DFT results

Calculations on Ge(TeO3)2 [P2_1/c] with HSE06 yield a theoretical VBM–CBM gap of 5.38 eV.

Measurements on Al0.2Ga0.8As (alloy, F-43m) find a band gap of 1.7 eV (film, host layers of quantum well solar cell). Calculations on the gallium aluminum arsenide Ga4AlAs5 [R3m] with r2SCAN+rVV10 yield a theoretical VBM–CBM gap of 1.19 eV.

With evGW0, we obtain for aluminum orthotantalate (AlTaO4) [C2/m] a theoretical VBM–CBM gap of 7.08 eV.

Calculations on tribarium diarsenate (Ba3(AsO4)2) [R-3m] with HSE06 yield a theoretical VBM–CBM gap of 6.28 eV.